crystal	space group	method	lowest optical phonon at the zone centre (negative if imaginary) [cm⁻¹]
tetragonal MoReO6	P4/mmm	CHGNet 0.3.0 (machine-learned potential)	-40.65